Calculated properties

Within transition-state theory on RPBE with r²SCAN+rVV10's prefactor, a single silver adatom at the B-type step edge, with its triangular microfacet, on osmium (0001) (remark: the same calculation in r2SCAN+rVV10 missed its lab check on barriers) is found to have a per-path rate constant for interlayer hopping down the step at 25 °C of 1.4e+06 s⁻¹, a per-path rate constant for interlayer hopping down the step at 100 °C of 2.2e+07 s⁻¹, a per-path rate constant for interlayer hopping down the step at 250 °C of 5e+08 s⁻¹ and a per-path rate constant for interlayer hopping down the step at 400 °C of 2.8e+09 s⁻¹. a single Ta adatom at a close-packed step of fcc Co(100) was studied in transition-state theory on RPBE (remark: the same calculation in r2SCAN+rVV10 missed its lab check on barriers; the adatom is metastable, as it's lower once it enters or rearranges the surface), where its per-path rate constant for interlayer hopping down the step at 25 °C equals 1.1e-12 s⁻¹, its per-path rate constant for interlayer hopping down the step at 100 °C equals 7.9e-08 s⁻¹, its per-path rate constant for interlayer hopping down the step at 250 °C equals 0.028 s⁻¹ and its per-path rate constant for interlayer hopping down the step at 400 °C equals 33 s⁻¹. Within transition-state theory on PBEsol, a single Hf adatom at an A step (with a square microfacet) of Ru(0001) (remark: the same calculation in r2SCAN+rVV10 missed its lab check on barriers) is found to have a per-path rate constant for interlayer hopping down the step at 25 °C of 0.015 s⁻¹, a per-path rate constant for interlayer hopping down the step at 100 °C of 10 s⁻¹, a per-path rate constant for interlayer hopping down the step at 250 °C of 17000 s⁻¹ and a per-path rate constant for interlayer hopping down the step at 400 °C of 1e+06 s⁻¹. Within transition-state theory on RPBE, a single Pd adatom at a close-packed step of Ni(100) (remark: the same calculation in r2SCAN+rVV10 missed its lab check on barriers) is found to have a per-path rate constant for interlayer hopping down the step at 25 °C of 0.00028 s⁻¹, a per-path rate constant for interlayer hopping down the step at 100 °C of 0.46 s⁻¹, a per-path rate constant for interlayer hopping down the step at 250 °C of 2200 s⁻¹ and a per-path rate constant for interlayer hopping down the step at 400 °C of 230000 s⁻¹. a single Au adatom at an A step (with a square microfacet) of Pt(111) was studied in transition-state theory on r²SCAN+rVV10 with PBEsol's prefactor (remark: this method missed its lab check on barriers; the slab's magnetism may be an artefact; only a scale, as the barrier is under 3 kT), where its per-path rate constant for interlayer hopping down the step at 400 °C equals 7.2e+10 s⁻¹.